Relaxed structures from a DFT study of interstitial W in Al2O3 (R-3c)

They can include metastable forms and reference structures, such as a clean host or a free molecule. Learned potentials proposed many of the starting structures, and made any amorphous part.

A periodic cell (Al76O114W, charge +3, net moment 1 μB), relaxed in HSE06:
191
Lattice="4.7596 10.9917 -4.3321 7.1393 -9.6178 -4.3321 -11.8989 -1.374 -4.3321" pbc="T T T"
W 2.391 1.397 -11.197
Al -0.136 -0.056 -11.088
Al 0.008 -2.77 -10.61
Al -2.411 1.386 -10.593
O -0.92 -4.111 -9.764
O -3.108 -2.853 -9.758
O 1.654 -2.88 -9.759
O -0.938 4.131 -9.759
O -3.114 5.374 -9.751
O -3.101 -5.371 -9.75
O -0.721 -1.269 -9.749
O 4.076 -1.275 -9.701
O -3.303 -0.002 -9.749
O 1.531 -0.017 -9.739
O 6.226 0.006 -9.749
O -0.74 1.232 -9.717
O 4.013 1.303 -9.734
O 1.609 2.831 -9.726
O -3.106 2.86 -9.734
Al -4.753 -5.471 -8.916
Al 0.009 -5.47 -8.917
Al 2.409 -1.473 -8.922
Al -2.406 -1.378 -8.908
Al 7.16 -1.396 -8.907
Al -4.753 2.747 -8.896
Al -0.095 2.777 -8.921
Al 4.828 2.815 -8.917
Al -2.363 6.848 -8.915
Al 2.375 1.376 -8.783
Al -4.851 -8.197 -8.466
Al -2.375 -4.09 -8.446
Al 2.387 -4.142 -8.421
Al -0.06 -0.065 -8.414
Al -4.75 0.001 -8.421
Al 4.847 -0.027 -8.414
Al 9.494 -0.009 -8.445
Al -2.399 4.126 -8.421
Al 2.354 4.208 -8.411
Al -4.752 8.142 -8.45
O 3.097 0.045 -7.653
O 0.872 1.416 -7.656
O 3.174 2.657 -7.656
O -4.136 -9.646 -7.633
O -6.458 -8.346 -7.584
O -1.533 -8.045 -7.602
O -4.024 -6.765 -7.574
O 0.755 -6.723 -7.583
O -6.218 -5.498 -7.588
O 3.308 -5.488 -7.575
O -1.43 -5.412 -7.582
O -4.023 -4.236 -7.592
O 0.748 -4.214 -7.582
O 5.486 -4.228 -7.576
O -6.408 -2.64 -7.594
O -1.646 -2.616 -7.596
O 3.111 -2.603 -7.576
O 7.872 -2.635 -7.585
O -3.836 -1.376 -7.586
O 0.948 -1.369 -7.582
O 5.692 -1.38 -7.569
O 10.442 -1.365 -7.592
O -6.401 -0.119 -7.588
O -1.657 -0.113 -7.574
O 7.853 -0.117 -7.595
O -4.024 1.483 -7.577
O 5.471 1.502 -7.582
O 10.175 1.474 -7.587
O -6.207 2.748 -7.598
O -1.427 2.728 -7.58
O 8.036 2.752 -7.584
O -4.026 3.996 -7.575
O 0.721 3.987 -7.578
O 5.458 3.992 -7.577
O -6.407 5.608 -7.587
O -1.64 5.579 -7.582
O 3.11 5.616 -7.571
O -3.818 6.814 -7.582
O 0.937 6.859 -7.593
O -6.407 8.142 -7.575
O -1.597 8.067 -7.583
O -3.854 9.448 -7.578
Al -4.749 -2.753 -6.752
Al 9.522 -2.736 -6.754
Al -7.105 1.385 -6.765
Al -2.255 9.521 -6.756
Al -7.159 -6.861 -6.741
Al 2.394 -6.859 -6.742
Al -2.364 -6.693 -6.74
Al -0.012 -2.753 -6.74
Al 4.77 -2.749 -6.731
Al -2.384 1.367 -6.732
Al 7.151 1.366 -6.74
Al -4.757 5.471 -6.74
Al 0.003 5.51 -6.738
Al 4.756 5.503 -6.731
Al 2.382 1.371 -6.432
Al 2.395 -9.602 -6.277
Al -4.787 -5.487 -6.277
Al 0.03 -5.47 -6.258
Al 4.748 -5.48 -6.257
Al -7.111 -1.412 -6.263
Al -2.378 -1.375 -6.259
Al 7.142 -1.372 -6.258
Al -4.741 2.747 -6.257
Al -9.503 2.793 -6.267
Al -2.372 6.83 -6.257
Al 2.378 6.87 -6.257
Al 7.131 6.852 -6.255
Al 2.352 -1.427 -6.222
Al 4.821 2.748 -6.22
Al -0.031 2.799 -6.22
O 6.37 -8.112 -5.455
O -10.27 -1.533 -5.452
O -10.466 1.411 -5.453
O -7.835 2.661 -5.451
O 4.022 -9.733 -5.432
O 1.662 -8.124 -5.427
O 3.831 -6.86 -5.42
O -0.938 -6.834 -5.374
O -3.122 -5.597 -5.412
O 1.653 -5.609 -5.401
O 6.402 -5.586 -5.421
O -5.482 -4.015 -5.431
O -0.729 -4.005 -5.415
O 4.023 -3.994 -5.417
O -8.059 -2.787 -5.444
O 1.446 -2.765 -5.408
O -3.297 -2.748 -5.426
O 6.21 -2.736 -5.415
O -5.482 -1.497 -5.417
O -0.723 -1.487 -5.428
O 4.016 -1.453 -5.438
O -7.827 0.116 -5.448
O -3.096 0.113 -5.416
O 1.668 0.085 -5.368
O 6.411 0.117 -5.427
O -5.663 1.371 -5.421
O -0.886 1.37 -5.439
O 3.853 1.4 -5.368
O -3.091 2.633 -5.419
O 1.622 2.634 -5.37
O 6.432 2.633 -5.409
O -5.477 4.23 -5.419
O 4.011 4.203 -5.439
O -0.737 4.251 -5.407
O -3.303 5.491 -5.4
O 1.455 5.491 -5.427
O 6.207 5.48 -5.418
O 4.026 6.746 -5.415
O -0.723 6.754 -5.414
O 6.399 8.336 -5.417
O 1.648 8.352 -5.426
O 3.823 9.617 -5.418
Al -9.526 -0.009 -4.992
Al 4.733 -8.248 -4.588
Al -2.37 -4.09 -4.572
Al 2.378 -4.126 -4.563
Al -4.745 -0.015 -4.584
Al -0.018 -0.017 -4.564
Al 4.784 -0.008 -4.562
Al -2.382 4.124 -4.563
Al 2.375 4.145 -4.564
Al 4.738 8.237 -4.584
Al 2.393 -6.856 -4.089
Al -4.738 -2.767 -4.112
Al -0.002 -2.756 -4.088
Al 4.757 -2.756 -4.092
Al -7.066 1.427 -4.134
Al -2.387 1.378 -4.093
Al -0.006 5.503 -4.088
Al 4.768 5.499 -4.092
Al 2.38 1.373 -3.962
O -1.653 -2.858 -3.253
O 3.104 -2.869 -3.263
O -4.04 -1.266 -3.26
O 0.717 -1.268 -3.257
O -1.463 -0.001 -3.264
O -4.036 1.263 -3.256
O -1.657 2.868 -3.266
O 0.924 4.133 -3.257
O 3.111 5.388 -3.264
O 3.097 -5.383 -3.243
O 0.918 -4.128 -3.244
O -6.234 0.001 -3.244
O 3.303 -0.003 -3.218
O 0.726 1.261 -3.221
O 3.11 2.862 -3.222
Al -2.392 -1.379 -2.421
Al 2.371 -1.411 -2.427
Al -0.027 2.772 -2.433
Al -0.049 -0.008 -1.934

A periodic cell (Al76O114W, charge +3, net moment 1 μB), relaxed in HSE06:
191
Lattice="4.7596 10.9917 -4.3321 7.1393 -9.6178 -4.3321 -11.8989 -1.374 -4.3321" pbc="T T T"
Al 0.027 -0.02 -11.053
Al 0.002 -2.758 -10.581
Al 2.382 1.383 -10.585
Al -2.379 1.372 -10.376
O 4.024 -1.261 -9.757
O 1.461 0.004 -9.751
O 4.037 1.265 -9.757
O 1.653 2.864 -9.75
O -3.112 5.384 -9.751
O -3.105 -5.388 -9.743
O -0.924 -4.123 -9.739
O -3.106 -2.866 -9.75
O 1.649 -2.856 -9.748
O -0.72 -1.265 -9.748
O -3.31 -0.015 -9.718
O 6.195 -0.024 -9.744
O -0.713 1.263 -9.718
O -3.116 2.872 -9.719
O -0.925 4.131 -9.748
Al -4.748 -5.479 -8.895
Al -0.001 -5.484 -8.904
Al -2.37 -1.403 -8.909
Al 2.384 -1.372 -8.912
Al 7.125 -1.388 -8.896
Al 4.738 2.75 -8.895
Al -4.789 2.752 -8.909
Al 0.02 2.771 -8.908
Al -2.381 6.873 -8.912
Al -4.705 -8.199 -8.379
Al -2.378 -4.125 -8.417
Al 2.366 -4.097 -8.435
Al 9.538 -0.073 -8.384
Al -4.779 -0.024 -8.421
Al 0.029 -0.005 -8.42
Al 4.749 0.005 -8.424
Al 2.381 4.124 -8.416
Al -2.39 4.151 -8.421
Al -4.758 8.231 -8.425
O -3.852 -9.62 -7.59
O -1.66 -8.357 -7.583
O -4.015 -6.74 -7.57
O 0.693 -6.745 -7.584
O -6.211 -5.499 -7.592
O -1.464 -5.489 -7.573
O 3.318 -5.478 -7.596
O -4.03 -4.232 -7.581
O 0.729 -4.233 -7.576
O 5.491 -4.209 -7.586
O -6.411 -2.636 -7.591
O -1.647 -2.637 -7.579
O 3.111 -2.628 -7.588
O 7.871 -2.63 -7.582
O -3.835 -1.384 -7.581
O 0.927 -1.372 -7.579
O 5.69 -1.359 -7.586
O 10.451 -1.399 -7.568
O -6.413 -0.116 -7.579
O -1.644 -0.125 -7.611
O 3.108 -0.11 -7.591
O 7.877 -0.099 -7.591
O -4.047 1.485 -7.612
O 0.735 1.493 -7.581
O 5.488 1.49 -7.591
O -6.221 2.743 -7.578
O 3.299 2.747 -7.582
O -1.45 2.762 -7.611
O -4.04 4.012 -7.582
O 0.726 4.015 -7.577
O 5.466 4.013 -7.572
O -6.409 5.603 -7.581
O -1.653 5.613 -7.579
O 3.104 5.597 -7.572
O -3.836 6.871 -7.59
O 0.921 6.875 -7.574
O -6.413 8.127 -7.589
O -1.655 8.135 -7.586
O -4.045 9.729 -7.586
O -6.368 -8.344 -7.525
O 10.234 1.447 -7.525
O 8.031 2.78 -7.528
Al -2.381 1.375 -6.953
Al -2.372 -6.865 -6.726
Al -7.138 -6.836 -6.721
Al 2.269 -6.746 -6.732
Al -4.766 -2.756 -6.749
Al 9.519 -2.759 -6.727
Al 0.009 -2.744 -6.745
Al 4.757 -2.694 -6.747
Al -7.142 1.364 -6.744
Al 2.388 1.372 -6.748
Al 7.111 1.359 -6.722
Al -4.762 5.505 -6.749
Al -0.007 5.503 -6.744
Al 4.752 5.498 -6.728
Al -2.423 9.592 -6.746
Al 2.231 -9.657 -6.255
Al -0.051 -5.469 -6.251
Al 4.796 -5.345 -6.254
Al -7.147 -1.379 -6.271
Al -2.382 -1.408 -6.277
Al 2.387 -1.377 -6.269
Al 7.147 -1.381 -6.253
Al -9.476 2.773 -6.251
Al -4.786 2.767 -6.276
Al 0.028 2.762 -6.275
Al -2.38 6.88 -6.27
Al 7.131 6.865 -6.253
Al -4.753 -5.489 -6.248
Al 4.751 2.749 -6.25
Al 2.382 6.815 -6.25
O -3.151 0.099 -5.472
O -0.892 1.342 -5.47
O -3.095 2.675 -5.473
O 3.972 -9.771 -5.442
O 1.66 -8.111 -5.406
O -0.926 -6.866 -5.411
O 3.834 -6.758 -5.438
O -3.109 -5.608 -5.406
O 1.623 -5.587 -5.407
O 6.427 -5.635 -5.405
O -5.49 -4.012 -5.416
O -0.74 -3.996 -5.412
O 4.021 -3.969 -5.412
O -8.055 -2.755 -5.424
O 6.218 -2.754 -5.423
O -3.308 -2.746 -5.405
O 1.453 -2.742 -5.417
O -10.212 -1.499 -5.414
O -5.504 -1.505 -5.427
O -0.736 -1.476 -5.41
O 4.035 -1.476 -5.425
O -7.859 0.112 -5.414
O 1.673 0.108 -5.425
O 6.413 0.107 -5.42
O -10.428 1.375 -5.41
O -5.667 1.376 -5.407
O 3.84 1.374 -5.416
O -7.854 2.636 -5.411
O 1.652 2.631 -5.406
O 6.404 2.628 -5.416
O -5.486 4.238 -5.409
O -0.738 4.22 -5.406
O 4.031 4.232 -5.406
O -3.312 5.521 -5.429
O 1.449 5.48 -5.411
O 6.212 5.494 -5.418
O 4.028 6.749 -5.41
O -0.732 6.751 -5.415
O 1.648 8.33 -5.411
O 6.41 8.354 -5.421
O 3.821 9.599 -5.402
Al -2.39 -4.13 -4.571
Al 2.376 -4.098 -4.563
Al -9.5 -0.011 -4.565
Al -4.814 -0.046 -4.618
Al 0.064 -0.028 -4.608
Al 4.758 -0.003 -4.581
Al 2.39 4.117 -4.573
Al -2.398 4.194 -4.613
Al 4.773 8.219 -4.562
Al -2.377 1.367 -4.504
Al 4.756 -8.237 -4.161
Al 2.315 -6.842 -4.057
Al -4.772 -2.765 -4.102
Al 0.003 -2.772 -4.102
Al 4.77 -2.741 -4.094
Al -7.159 1.385 -4.1
Al 2.401 1.371 -4.102
Al 0.014 5.509 -4.101
Al 4.755 5.493 -4.085
O 3.116 -5.394 -3.256
O -1.642 -2.902 -3.253
O 3.12 -2.874 -3.253
O 0.756 -1.284 -3.258
O -4.048 -1.235 -3.26
O -6.23 -0.001 -3.255
O 3.305 -0.005 -3.254
O 0.719 1.24 -3.259
O 0.945 4.145 -3.253
O 0.927 -4.129 -3.248
O -1.454 -0.112 -3.227
O -4.086 1.347 -3.23
O -1.593 2.901 -3.223
O 3.102 2.856 -3.24
O 3.115 5.382 -3.241
Al -2.416 -1.526 -2.411
Al 2.431 -1.402 -2.414
Al 0.149 2.787 -2.41
W -2.38 1.374 -2.166
Al 0.111 -0.124 -1.933
O -0.673 1.401 -1.103

A periodic cell (Al76O114W, charge +1, net moment 1 μB), relaxed in HSE06:
191
Lattice="4.7596 10.9917 -4.3321 7.1393 -9.6178 -4.3321 -11.8989 -1.374 -4.3321" pbc="T T T"
Al 0.015 -0.009 -11.067
Al 0.001 -2.752 -10.589
Al 2.379 1.378 -10.591
Al -2.38 1.373 -10.424
O 1.65 -2.86 -9.75
O -0.724 -1.262 -9.752
O 4.019 -1.269 -9.755
O 1.457 0 -9.751
O -3.101 -5.376 -9.744
O -0.922 -4.119 -9.743
O -3.107 -2.861 -9.749
O -3.309 -0.01 -9.722
O 6.184 -0.021 -9.748
O 8.687 1.114 -9.741
O -0.718 1.264 -9.724
O 4.021 1.26 -9.744
O -3.115 2.869 -9.719
O 1.65 2.862 -9.749
O -0.925 4.13 -9.745
O -3.111 5.384 -9.745
Al -4.749 -5.484 -8.897
Al -0.001 -5.487 -8.901
Al -2.372 -1.396 -8.909
Al 2.381 -1.377 -8.91
Al 7.131 -1.382 -8.906
Al 4.735 2.747 -8.895
Al -4.784 2.752 -8.903
Al 0.015 2.766 -8.908
Al -2.379 6.871 -8.906
Al -4.718 -8.222 -8.423
Al -2.381 -4.124 -8.423
Al 2.375 -4.112 -8.428
Al -4.775 -0.018 -8.421
Al 0.024 -0.004 -8.426
Al 4.752 0.002 -8.427
Al 9.517 -0.041 -8.424
Al -2.387 4.143 -8.42
Al 2.38 4.124 -8.422
Al -4.759 8.234 -8.428
O -3.838 -9.616 -7.578
O -1.656 -8.357 -7.578
O -4.022 -6.75 -7.572
O 0.688 -6.74 -7.577
O -6.214 -5.493 -7.581
O -1.47 -5.488 -7.575
O 3.306 -5.486 -7.596
O -4.03 -4.232 -7.58
O 0.724 -4.228 -7.585
O 5.49 -4.179 -7.585
O -6.407 -2.636 -7.588
O -1.648 -2.637 -7.585
O 3.107 -2.63 -7.586
O 7.87 -2.633 -7.578
O -3.834 -1.383 -7.584
O 0.926 -1.374 -7.586
O 5.685 -1.36 -7.583
O 10.444 -1.381 -7.575
O -6.409 -0.114 -7.58
O -1.645 -0.122 -7.61
O 3.108 -0.113 -7.59
O 7.868 -0.112 -7.574
O -4.042 1.484 -7.606
O 0.736 1.491 -7.587
O 5.482 1.487 -7.58
O -6.216 2.747 -7.579
O 3.298 2.748 -7.58
O -1.451 2.757 -7.608
O -4.036 4.009 -7.578
O 0.727 4.012 -7.582
O 5.466 4.016 -7.566
O -6.41 5.607 -7.579
O -1.653 5.609 -7.581
O 3.105 5.597 -7.574
O -3.838 6.867 -7.586
O 0.917 6.864 -7.585
O -6.412 8.131 -7.586
O -1.658 8.124 -7.585
O -4.046 9.723 -7.584
O -6.382 -8.342 -7.527
O 10.228 1.471 -7.536
O 8.025 2.78 -7.52
Al -2.379 1.374 -6.905
Al -2.38 -6.869 -6.733
Al -7.142 -6.841 -6.725
Al 2.3 -6.796 -6.724
Al -4.764 -2.752 -6.743
Al 0.007 -2.746 -6.742
Al 4.758 -2.712 -6.743
Al 9.52 -2.748 -6.735
Al -7.138 1.369 -6.738
Al 2.386 1.369 -6.746
Al 7.114 1.36 -6.726
Al -4.761 5.5 -6.741
Al -0.005 5.5 -6.738
Al 4.752 5.5 -6.729
Al -2.415 9.592 -6.743
Al 2.274 -9.633 -6.253
Al -4.756 -5.492 -6.254
Al -0.045 -5.477 -6.254
Al -7.139 -1.375 -6.264
Al -2.377 -1.403 -6.272
Al 2.387 -1.379 -6.268
Al 7.144 -1.379 -6.259
Al -9.484 2.773 -6.254
Al -4.775 2.757 -6.262
Al 0.025 2.761 -6.271
Al 4.753 2.752 -6.251
Al 2.381 6.833 -6.254
Al -2.381 6.869 -6.262
Al 7.132 6.867 -6.255
Al 4.794 -5.413 -6.248
O -3.137 0.098 -5.47
O -0.885 1.342 -5.477
O -3.089 2.65 -5.461
O 1.629 -8.116 -5.385
O -0.936 -6.868 -5.41
O 3.752 -6.703 -5.386
O -3.112 -5.608 -5.409
O 1.593 -5.574 -5.406
O 6.432 -5.607 -5.39
O -5.489 -4.012 -5.417
O -0.743 -4 -5.414
O 4.03 -3.974 -5.416
O -8.049 -2.756 -5.422
O -3.305 -2.751 -5.416
O 1.457 -2.747 -5.422
O 6.222 -2.743 -5.412
O -10.207 -1.504 -5.421
O -5.497 -1.494 -5.425
O -0.721 -1.489 -5.429
O 4.035 -1.475 -5.423
O -7.863 0.113 -5.419
O 1.673 0.106 -5.431
O 6.412 0.109 -5.415
O -10.389 1.401 -5.413
O -5.681 1.372 -5.419
O 3.842 1.374 -5.417
O -7.853 2.642 -5.413
O 1.658 2.635 -5.417
O 6.403 2.63 -5.41
O -5.487 4.234 -5.412
O -0.729 4.234 -5.423
O 4.031 4.234 -5.407
O -3.305 5.503 -5.422
O 1.455 5.482 -5.414
O 6.214 5.496 -5.411
O -0.73 6.755 -5.419
O 4.033 6.751 -5.411
O 1.649 8.3 -5.412
O 6.415 8.35 -5.412
O 3.833 9.608 -5.401
Al -2.389 -4.126 -4.569
Al 2.379 -4.107 -4.572
Al -9.506 -0.006 -4.575
Al -4.801 -0.022 -4.574
Al 0.058 -0.034 -4.585
Al 4.759 -0.003 -4.576
Al 2.387 4.12 -4.57
Al -2.377 4.163 -4.573
Al 4.764 8.234 -4.569
Al -2.347 1.342 -4.444
Al 4.727 -8.212 -4.221
Al 2.322 -6.837 -4.08
Al -4.77 -2.761 -4.1
Al 0.001 -2.763 -4.093
Al 4.769 -2.744 -4.096
Al -7.153 1.379 -4.09
Al 2.404 1.374 -4.102
Al 0.009 5.504 -4.091
Al 4.759 5.498 -4.087
O 3.123 -2.87 -3.251
O -4.053 -1.263 -3.275
O 0.787 -1.296 -3.259
O -1.372 -0.167 -3.279
O -6.269 -0.027 -3.252
O 3.316 -0.003 -3.255
O 0.751 1.246 -3.28
O 3.119 2.861 -3.253
O -1.548 3.007 -3.256
O 3.101 -5.381 -3.236
O 0.922 -4.123 -3.244
O -1.65 -2.897 -3.249
O -4.214 1.285 -3.24
O 0.955 4.143 -3.249
O 3.12 5.391 -3.243
Al -2.414 -1.458 -2.417
Al 2.424 -1.393 -2.411
Al 0.105 2.763 -2.412
W -2.38 1.374 -2.166
Al 0.08 -0.074 -1.941
O -0.545 1.463 -1.092

A periodic cell (Al76O114W), relaxed in HSE06:
191
Lattice="4.7596 10.9917 -4.3321 7.1393 -9.6178 -4.3321 -11.8989 -1.374 -4.3321" pbc="T T T"
Al 0 0 -10.753
Al 0.004 -2.797 -10.596
Al -2.424 1.395 -10.597
Al 2.42 1.402 -10.597
O -3.101 -5.373 -9.749
O -0.922 -4.132 -9.735
O -3.112 -2.855 -9.748
O 1.653 -2.875 -9.732
O -0.719 -1.289 -9.695
O 4.028 -1.268 -9.748
O -3.317 0.006 -9.732
O 1.476 0.022 -9.695
O 6.204 0.001 -9.749
O -0.757 1.267 -9.695
O 4.039 1.267 -9.735
O -3.117 2.864 -9.735
O 1.663 2.869 -9.732
O -0.916 4.122 -9.748
O -3.103 5.372 -9.749
Al -4.752 -5.458 -8.906
Al 0.005 -5.499 -8.902
Al -2.4 -1.378 -8.899
Al 2.394 -1.389 -8.899
Al 7.102 -1.387 -8.906
Al -4.765 2.745 -8.902
Al 0.007 2.768 -8.899
Al 4.76 2.754 -8.902
Al -2.35 6.844 -8.906
Al -4.788 -8.183 -8.421
Al -2.373 -4.12 -8.424
Al 2.38 -4.129 -8.426
Al 9.481 -0.055 -8.421
Al -4.766 0.003 -8.426
Al 4.755 0.005 -8.424
Al -2.382 4.115 -8.424
Al 2.386 4.125 -8.426
Al -4.693 8.238 -8.421
Al 0 0 -8.282
O -3.72 -9.415 -7.554
O -6.432 -8.342 -7.555
O -1.58 -8.316 -7.574
O -4.026 -6.717 -7.584
O 0.743 -6.745 -7.581
O -6.216 -5.482 -7.575
O -1.451 -5.489 -7.578
O 3.302 -5.491 -7.58
O -4.026 -4.217 -7.587
O 0.73 -4.234 -7.58
O 5.483 -4.227 -7.589
O -6.402 -2.635 -7.589
O -1.656 -2.634 -7.58
O 3.107 -2.639 -7.58
O 7.856 -2.643 -7.575
O -3.839 -1.371 -7.58
O 0.927 -1.383 -7.558
O 5.665 -1.378 -7.588
O 10.44 -1.4 -7.554
O -6.406 -0.114 -7.58
O -1.661 -0.111 -7.558
O 3.109 -0.117 -7.58
O 7.83 -0.128 -7.584
O -4.032 1.485 -7.58
O 0.734 1.494 -7.558
O 5.48 1.488 -7.578
O 10.014 1.485 -7.553
O -6.213 2.729 -7.581
O 3.302 2.749 -7.58
O -1.454 2.751 -7.58
O 7.992 2.789 -7.574
O -4.028 4.001 -7.578
O 0.732 4.01 -7.58
O 5.47 4.016 -7.581
O -6.411 5.526 -7.574
O -1.639 5.595 -7.588
O 3.104 5.605 -7.58
O -3.804 6.845 -7.584
O 0.92 6.862 -7.589
O -6.293 7.929 -7.553
O -1.639 8.124 -7.575
O -4.007 9.741 -7.555
Al -7.142 -6.856 -6.736
Al -2.372 -6.861 -6.744
Al 2.383 -6.862 -6.734
Al -0.005 -2.768 -6.74
Al 9.508 -2.758 -6.735
Al -4.761 -2.749 -6.74
Al 4.761 -2.749 -6.74
Al -7.134 1.368 -6.735
Al -2.394 1.389 -6.74
Al 2.4 1.379 -6.74
Al 7.128 1.376 -6.744
Al -4.756 5.485 -6.744
Al 0 5.498 -6.74
Al 4.752 5.495 -6.735
Al -2.366 9.613 -6.736
Al 2.366 -9.613 -6.262
Al -4.751 -5.495 -6.263
Al 0 -5.498 -6.257
Al 4.756 -5.485 -6.254
Al -7.128 -1.376 -6.254
Al -2.4 -1.379 -6.257
Al 2.395 -1.389 -6.257
Al 7.134 -1.368 -6.263
Al -4.761 2.749 -6.257
Al 4.761 2.749 -6.257
Al -9.508 2.758 -6.262
Al 0.005 2.768 -6.257
Al -2.383 6.862 -6.263
Al 2.372 6.861 -6.254
Al 7.143 6.855 -6.262
O 4.008 -9.741 -5.443
O 1.639 -8.125 -5.422
O 6.293 -7.929 -5.444
O -0.919 -6.862 -5.409
O 3.804 -6.846 -5.413
O -3.104 -5.605 -5.418
O 1.639 -5.595 -5.41
O 6.411 -5.527 -5.423
O -5.47 -4.016 -5.416
O -0.732 -4.01 -5.418
O 4.028 -4.002 -5.419
O -7.992 -2.789 -5.423
O 1.454 -2.751 -5.418
O -3.302 -2.749 -5.417
O 6.213 -2.729 -5.416
O -10.013 -1.485 -5.444
O -5.479 -1.488 -5.419
O -0.734 -1.494 -5.44
O 4.032 -1.485 -5.417
O -7.83 0.128 -5.413
O -3.109 0.117 -5.418
O 1.661 0.111 -5.44
O 6.406 0.114 -5.418
O -10.44 1.4 -5.443
O -5.665 1.378 -5.41
O -0.926 1.383 -5.44
O 3.839 1.371 -5.418
O -7.856 2.643 -5.422
O -3.107 2.639 -5.418
O 1.656 2.634 -5.418
O 6.402 2.634 -5.409
O -5.483 4.227 -5.409
O -0.73 4.234 -5.417
O 4.026 4.217 -5.41
O -3.302 5.491 -5.418
O 1.451 5.489 -5.419
O 6.217 5.482 -5.422
O -0.743 6.745 -5.416
O 4.026 6.717 -5.413
O 1.58 8.316 -5.423
O 6.433 8.341 -5.443
O 3.72 9.415 -5.444
Al 0 0 -4.715
Al 4.693 -8.239 -4.577
Al -2.386 -4.126 -4.572
Al 2.382 -4.115 -4.574
Al -4.755 -0.005 -4.574
Al 4.766 -0.004 -4.572
Al -9.481 0.055 -4.577
Al -2.38 4.129 -4.572
Al 2.373 4.12 -4.574
Al 4.788 8.183 -4.577
Al 2.35 -6.845 -4.091
Al -4.76 -2.754 -4.095
Al -0.006 -2.768 -4.099
Al 4.765 -2.745 -4.095
Al -7.102 1.387 -4.091
Al -2.394 1.389 -4.099
Al 2.4 1.378 -4.099
Al -0.005 5.499 -4.095
Al 4.752 5.457 -4.091
O -1.663 -2.87 -3.266
O 3.117 -2.864 -3.262
O -4.039 -1.267 -3.262
O 0.757 -1.267 -3.302
O -1.476 -0.022 -3.302
O 3.317 -0.006 -3.266
O 0.719 1.289 -3.303
O -1.653 2.875 -3.266
O 0.922 4.132 -3.262
O 3.103 -5.372 -3.249
O 0.916 -4.123 -3.25
O -6.203 -0.001 -3.249
O -4.028 1.268 -3.25
O 3.112 2.855 -3.25
O 3.101 5.373 -3.249
Al -2.42 -1.402 -2.401
Al 2.424 -1.395 -2.401
Al -0.004 2.797 -2.401
Al 0 0 -2.245
W 0 0 -0.001
